Simulation summary

Task: estimate the r2SCAN+rVV10 result for the reaction CH3* → CH3(g) (desorption of a radical) at a surface Si atom on 4H-polytype SiC(11-20) otherwise covered by H (neighbouring C capped by H, 1.07 nm² simulation cell).
Answer: length of the Si-C bond before it breaks 1.88 Å